First-principles data

Crystal  Symmetry  System  Theory  Remark  Result
La4PdAg3  P4/mmm  Cd substituting for Pd, 1 in 4  PBEsol  -  ΔE_sub 0.7 eV
W₄Cr₃CN₆  P3m1  -  r2SCAN  -  K0 375 GPa
Sn₃PtNb₁₂  Pmmm  neutral Sn vacancy (site 1 of 2), 32-atom cell, chemical potentials of the pure elements  TM  doubtful: it includes the strain energy of another functional's geometry  defect formation energy 5.4 eV
ScInS2  P63/mmc  (11-20) surface, 9.2 Å film  AM05  -  conduction band minimum below the vacuum level 2.9 eV